Calculated properties

[DFT (r2SCAN)] low-density non-crystalline InGaZnO4 (mass density 5.24 g/cm³), In atom (neighbours O at 2.01, 2.04, 2.11 and 2.12 Å; nearest metal Ga at 3.05 Å; 2.68 Å from the defect) at an O vacancy (charge +1; the missing O was bonded to 1 In, 2 Ga and 1 Zn; nearest metals Ga at 1.8 Å, Ga at 1.9 Å, In at 2.7 Å, Zn at 2.9 Å and Zn at 3.7 Å) (remark: not checked against measurements; a learned potential made the glass; this method's Ga and In couplings were 30 to 70% too small in two measured radicals; the isotropic part lacks core polarization; this form is never the stable one in HSE06): ¹¹⁵In isotropic hyperfine coupling constant = -70.4 MHz, ¹¹⁵In HFCC (smallest-magnitude principal component) = -66.8 MHz, middle eigenvalue of the In-115 hyperfine matrix (ordered by magnitude) = -71.3 MHz, A_max(¹¹⁵In) (hyperfine principal value of largest magnitude) = -73.0 MHz